Formula; System; Functional; Remark; Result
an isolated pair of neutral Pd and Cd atoms; lowest electronic state found, spin-unrestricted; scalar-relativistic r2SCAN; -; expectation value of the total spin-squared operator S² at r = 2.4 Å 0.00
free pair of neutral manganese and cadmium atoms; lowest electronic state found, spin-unrestricted; scalar-relativistic r2SCAN; -; "expectation value of the total spin-squared operator S² at r = 1.3 Å 8.76; expectation value of the total spin-squared operator S² at r = 1.4 Å 4.24; expectation value of the total spin-squared operator S² at r = 1.5 Å 9.13; expectation value of the total spin-squared operator S² at r = 1.6 Å 9.06; expectation value of the total spin-squared operator S² at r = 1.8 Å 9.02; expectation value of the total spin-squared operator S² at r = 2 Å 9.03"
free pair of neutral neon and silicon atoms; lowest electronic state found, spin-unrestricted; scalar-relativistic r2SCAN; -; "expectation value of the total spin-squared operator S² at r = 0.8 Å 2.01; expectation value of the total spin-squared operator S² at r = 0.9 Å 2.01; expectation value of the total spin-squared operator S² at r = 1 Å 2.02; expectation value of the total spin-squared operator S² at r = 1.1 Å 2.02; expectation value of the total spin-squared operator S² at r = 1.2 Å 2.02; expectation value of the total spin-squared operator S² at r = 1.3 Å 2.02"
an isolated pair of neutral Al and Y atoms; lowest electronic state found, spin-unrestricted; scalar-relativistic r2SCAN; -; "expectation value of the total spin-squared operator S² at r = 0.2 Å 2.01; expectation value of the total spin-squared operator S² at r = 0.25 Å 2.00; expectation value of the total spin-squared operator S² at r = 0.3 Å 2.00; expectation value of the total spin-squared operator S² at r = 0.35 Å 2.00; expectation value of the total spin-squared operator S² at r = 0.4 Å 2.00; expectation value of the total spin-squared operator S² at r = 0.45 Å 2.01"
an isolated pair of neutral P and Sn atoms; lowest electronic state found, spin-unrestricted; scalar-relativistic r2SCAN; -; "expectation value of the total spin-squared operator S² at r = 0.25 Å 0.75; expectation value of the total spin-squared operator S² at r = 0.3 Å 0.75; expectation value of the total spin-squared operator S² at r = 0.35 Å 0.75; expectation value of the total spin-squared operator S² at r = 0.4 Å 3.76; expectation value of the total spin-squared operator S² at r = 0.45 Å 0.76; expectation value of the total spin-squared operator S² at r = 0.5 Å 0.76"
an isolated pair of neutral Ne and Cs atoms; lowest electronic state found, spin-unrestricted; scalar-relativistic r2SCAN; the basis may hold a barely bound electron too tightly; expectation value of the total spin-squared operator S² at r = 0.35 Å 0.75
an isolated pair of neutral As and Pd atoms; lowest electronic state found, spin-unrestricted; scalar-relativistic r2SCAN; -; "expectation value of the total spin-squared operator S² at r = 0.7 Å 0.76; expectation value of the total spin-squared operator S² at r = 0.8 Å 0.76; expectation value of the total spin-squared operator S² at r = 0.9 Å 0.75; expectation value of the total spin-squared operator S² at r = 1 Å 3.76; expectation value of the total spin-squared operator S² at r = 1.1 Å 3.76; expectation value of the total spin-squared operator S² at r = 1.2 Å 3.76"
free pair of neutral lithium and scandium atoms; lowest electronic state found, spin-unrestricted; scalar-relativistic r2SCAN; -; "expectation value of the total spin-squared operator S² at r = 2.2 Å 2.26; expectation value of the total spin-squared operator S² at r = 2.4 Å 2.27"
an isolated pair of neutral Ti and Ni atoms; lowest electronic state found, spin-unrestricted; scalar-relativistic r2SCAN; -; "expectation value of the total spin-squared operator S² at r = 0.2 Å 6.02; expectation value of the total spin-squared operator S² at r = 0.25 Å 0.63; expectation value of the total spin-squared operator S² at r = 0.3 Å 0.69; expectation value of the total spin-squared operator S² at r = 0.35 Å 0.54; expectation value of the total spin-squared operator S² at r = 0.4 Å 0.00; expectation value of the total spin-squared operator S² at r = 0.45 Å 2.02"
an isolated pair of neutral Os atoms; lowest electronic state found, spin-unrestricted; scalar-relativistic r2SCAN; -; "expectation value of the total spin-squared operator S² at r = 1 Å 6.18; expectation value of the total spin-squared operator S² at r = 1.1 Å 6.01; expectation value of the total spin-squared operator S² at r = 1.2 Å 6.01; expectation value of the total spin-squared operator S² at r = 1.3 Å 2.01; expectation value of the total spin-squared operator S² at r = 1.4 Å 2.01; expectation value of the total spin-squared operator S² at r = 1.5 Å 2.01"
free pair of neutral vanadium and manganese atoms; lowest electronic state found, spin-unrestricted; scalar-relativistic r2SCAN; -; "expectation value of the total spin-squared operator S² at r = 0.5 Å 2.03; expectation value of the total spin-squared operator S² at r = 0.6 Å 0.00; expectation value of the total spin-squared operator S² at r = 0.7 Å 0.00; expectation value of the total spin-squared operator S² at r = 0.8 Å 0.00; expectation value of the total spin-squared operator S² at r = 0.9 Å 0.00; expectation value of the total spin-squared operator S² at r = 1 Å 0.00"
free pair of neutral gallium and gold atoms; lowest electronic state found, spin-unrestricted; scalar-relativistic r2SCAN; -; "expectation value of the total spin-squared operator S² at r = 0.35 Å 2.02; expectation value of the total spin-squared operator S² at r = 0.4 Å 2.02; expectation value of the total spin-squared operator S² at r = 0.45 Å 2.02; expectation value of the total spin-squared operator S² at r = 0.5 Å 2.01; expectation value of the total spin-squared operator S² at r = 0.6 Å 2.01; expectation value of the total spin-squared operator S² at r = 0.7 Å 2.01"
an isolated pair of neutral P and Y atoms; lowest electronic state found, spin-unrestricted; scalar-relativistic r2SCAN; -; "expectation value of the total spin-squared operator S² at r = 1.1 Å 2.00; expectation value of the total spin-squared operator S² at r = 1.2 Å 2.00; expectation value of the total spin-squared operator S² at r = 1.3 Å 2.00; expectation value of the total spin-squared operator S² at r = 1.4 Å 2.00; expectation value of the total spin-squared operator S² at r = 1.5 Å 2.00; expectation value of the total spin-squared operator S² at r = 1.6 Å 2.01"
free pair of neutral rubidium and tungsten atoms; lowest electronic state found, spin-unrestricted; scalar-relativistic r2SCAN; -; "expectation value of the total spin-squared operator S² at r = 2.4 Å 8.83; expectation value of the total spin-squared operator S² at r = 2.6 Å 8.84; expectation value of the total spin-squared operator S² at r = 2.8 Å 8.85"
free pair of neutral scandium and indium atoms; lowest electronic state found, spin-unrestricted; scalar-relativistic r2SCAN; -; "expectation value of the total spin-squared operator S² at r = 0.7 Å 6.01; expectation value of the total spin-squared operator S² at r = 0.8 Å 6.02; expectation value of the total spin-squared operator S² at r = 0.9 Å 6.02; expectation value of the total spin-squared operator S² at r = 1 Å 6.02; expectation value of the total spin-squared operator S² at r = 1.1 Å 6.02; expectation value of the total spin-squared operator S² at r = 1.2 Å 6.02"
free pair of neutral strontium and palladium atoms; lowest electronic state found, spin-unrestricted; scalar-relativistic r2SCAN; -; "expectation value of the total spin-squared operator S² at r = 0.3 Å 2.01; expectation value of the total spin-squared operator S² at r = 0.35 Å 0.52; expectation value of the total spin-squared operator S² at r = 0.4 Å 2.00; expectation value of the total spin-squared operator S² at r = 0.45 Å 6.00; expectation value of the total spin-squared operator S² at r = 0.5 Å 0.00; expectation value of the total spin-squared operator S² at r = 0.6 Å 2.01"
free pair of neutral selenium and palladium atoms; lowest electronic state found, spin-unrestricted; scalar-relativistic r2SCAN; -; "expectation value of the total spin-squared operator S² at r = 0.8 Å 0.00; expectation value of the total spin-squared operator S² at r = 0.9 Å 0.00; expectation value of the total spin-squared operator S² at r = 1 Å 2.01; expectation value of the total spin-squared operator S² at r = 1.1 Å 2.01; expectation value of the total spin-squared operator S² at r = 1.2 Å 2.01; expectation value of the total spin-squared operator S² at r = 1.3 Å 2.01"
free pair of neutral lithium and molybdenum atoms; lowest electronic state found, spin-unrestricted; scalar-relativistic r2SCAN; -; expectation value of the total spin-squared operator S² at r = 2.4 Å 8.98
free pair of neutral zinc and molybdenum atoms; lowest electronic state found, spin-unrestricted; scalar-relativistic r2SCAN; -; "expectation value of the total spin-squared operator S² at r = 0.7 Å 2.02; expectation value of the total spin-squared operator S² at r = 0.8 Å 2.02; expectation value of the total spin-squared operator S² at r = 0.9 Å 2.01; expectation value of the total spin-squared operator S² at r = 1 Å 2.01; expectation value of the total spin-squared operator S² at r = 1.1 Å 2.01; expectation value of the total spin-squared operator S² at r = 1.2 Å 2.06"
free pair of neutral argon and chromium atoms; lowest electronic state found, spin-unrestricted; scalar-relativistic r2SCAN; -; "expectation value of the total spin-squared operator S² at r = 1.1 Å 6.01; expectation value of the total spin-squared operator S² at r = 1.2 Å 6.01; expectation value of the total spin-squared operator S² at r = 1.3 Å 6.02; expectation value of the total spin-squared operator S² at r = 1.4 Å 6.02; expectation value of the total spin-squared operator S² at r = 1.5 Å 6.04; expectation value of the total spin-squared operator S² at r = 1.6 Å 6.10"
free pair of neutral arsenic and platinum atoms; lowest electronic state found, spin-unrestricted; scalar-relativistic r2SCAN; -; "expectation value of the total spin-squared operator S² at r = 1.4 Å 0.76; expectation value of the total spin-squared operator S² at r = 1.5 Å 0.76; expectation value of the total spin-squared operator S² at r = 1.6 Å 0.76; expectation value of the total spin-squared operator S² at r = 1.8 Å 0.76; expectation value of the total spin-squared operator S² at r = 2 Å 0.76"
free pair of neutral krypton and tin atoms; lowest electronic state found, spin-unrestricted; scalar-relativistic r2SCAN; -; "expectation value of the total spin-squared operator S² at r = 0.7 Å 2.02; expectation value of the total spin-squared operator S² at r = 0.8 Å 2.02; expectation value of the total spin-squared operator S² at r = 0.9 Å 2.02; expectation value of the total spin-squared operator S² at r = 1 Å 2.01; expectation value of the total spin-squared operator S² at r = 1.1 Å 2.01; expectation value of the total spin-squared operator S² at r = 1.2 Å 2.01"
an isolated pair of neutral Mg and Ge atoms; lowest electronic state found, spin-unrestricted; scalar-relativistic r2SCAN; -; "expectation value of the total spin-squared operator S² at r = 0.2 Å 2.00; expectation value of the total spin-squared operator S² at r = 0.25 Å 0.00; expectation value of the total spin-squared operator S² at r = 0.3 Å 0.00; expectation value of the total spin-squared operator S² at r = 0.35 Å 0.00; expectation value of the total spin-squared operator S² at r = 0.4 Å 0.00; expectation value of the total spin-squared operator S² at r = 0.45 Å 0.00"
free pair of neutral beryllium and thallium atoms; lowest electronic state found, spin-unrestricted; scalar-relativistic r2SCAN; -; "expectation value of the total spin-squared operator S² at r = 0.15 Å 0.76; expectation value of the total spin-squared operator S² at r = 0.2 Å 0.76; expectation value of the total spin-squared operator S² at r = 0.25 Å 0.76; expectation value of the total spin-squared operator S² at r = 0.3 Å 0.76; expectation value of the total spin-squared operator S² at r = 0.35 Å 0.76; expectation value of the total spin-squared operator S² at r = 0.4 Å 0.76"
an isolated pair of neutral Ba and Hg atoms; lowest electronic state found, spin-unrestricted; scalar-relativistic r2SCAN; -; "expectation value of the total spin-squared operator S² at r = 0.4 Å 2.01; expectation value of the total spin-squared operator S² at r = 0.45 Å 2.01; expectation value of the total spin-squared operator S² at r = 0.5 Å 2.01; expectation value of the total spin-squared operator S² at r = 0.6 Å 2.01; expectation value of the total spin-squared operator S² at r = 0.7 Å 2.01; expectation value of the total spin-squared operator S² at r = 0.8 Å 2.04"
free pair of neutral nitrogen and lanthanum atoms; lowest electronic state found, spin-unrestricted; scalar-relativistic r2SCAN; -; "expectation value of the total spin-squared operator S² at r = 1.1 Å 0.00; expectation value of the total spin-squared operator S² at r = 1.2 Å 0.00; expectation value of the total spin-squared operator S² at r = 1.3 Å 0.00; expectation value of the total spin-squared operator S² at r = 1.4 Å 0.00; expectation value of the total spin-squared operator S² at r = 1.5 Å 0.00"
free pair of neutral gallium and cesium atoms; lowest electronic state found, spin-unrestricted; scalar-relativistic r2SCAN; -; "expectation value of the total spin-squared operator S² at r = 0.3 Å 2.01; expectation value of the total spin-squared operator S² at r = 0.35 Å 1.00; expectation value of the total spin-squared operator S² at r = 0.4 Å 1.00; expectation value of the total spin-squared operator S² at r = 0.45 Å 6.00; expectation value of the total spin-squared operator S² at r = 0.5 Å 6.01; expectation value of the total spin-squared operator S² at r = 0.6 Å 6.00"
free pair of neutral gallium and thallium atoms; lowest electronic state found, spin-unrestricted; scalar-relativistic r2SCAN; -; "expectation value of the total spin-squared operator S² at r = 1.4 Å 2.01; expectation value of the total spin-squared operator S² at r = 1.5 Å 2.01; expectation value of the total spin-squared operator S² at r = 1.6 Å 2.01; expectation value of the total spin-squared operator S² at r = 1.8 Å 2.01; expectation value of the total spin-squared operator S² at r = 2 Å 2.01; expectation value of the total spin-squared operator S² at r = 2.2 Å 2.01"
free pair of neutral helium and neon atoms; lowest electronic state found, spin-unrestricted; scalar-relativistic r2SCAN; -; "expectation value of the total spin-squared operator S² at r = 0.25 Å 0.00; expectation value of the total spin-squared operator S² at r = 0.3 Å 0.00; expectation value of the total spin-squared operator S² at r = 0.35 Å 0.00; expectation value of the total spin-squared operator S² at r = 0.4 Å 0.00; expectation value of the total spin-squared operator S² at r = 0.45 Å 0.00; expectation value of the total spin-squared operator S² at r = 0.5 Å 0.00"
free pair of neutral xenon and lutetium atoms; lowest electronic state found, spin-unrestricted; scalar-relativistic r2SCAN; -; "expectation value of the total spin-squared operator S² at r = 2.6 Å 0.94; expectation value of the total spin-squared operator S² at r = 2.8 Å 0.92; expectation value of the total spin-squared operator S² at r = 3 Å 0.91; expectation value of the total spin-squared operator S² at r = 3.25 Å 0.90; expectation value of the total spin-squared operator S² at r = 3.5 Å 0.90; expectation value of the total spin-squared operator S² at r = 3.75 Å 0.89"
free pair of neutral cadmium and antimony atoms; lowest electronic state found, spin-unrestricted; scalar-relativistic r2SCAN; -; "expectation value of the total spin-squared operator S² at r = 1.4 Å 0.76; expectation value of the total spin-squared operator S² at r = 1.5 Å 0.76; expectation value of the total spin-squared operator S² at r = 1.6 Å 0.76; expectation value of the total spin-squared operator S² at r = 1.8 Å 0.76; expectation value of the total spin-squared operator S² at r = 2 Å 0.76; expectation value of the total spin-squared operator S² at r = 2.2 Å 0.76"
free pair of neutral aluminum and rubidium atoms; lowest electronic state found, spin-unrestricted; scalar-relativistic r2SCAN; -; "expectation value of the total spin-squared operator S² at r = 0.2 Å 0.00; expectation value of the total spin-squared operator S² at r = 0.25 Å 2.00; expectation value of the total spin-squared operator S² at r = 0.3 Å 6.01; expectation value of the total spin-squared operator S² at r = 0.35 Å 6.01; expectation value of the total spin-squared operator S² at r = 0.4 Å 2.00; expectation value of the total spin-squared operator S² at r = 0.45 Å 0.00"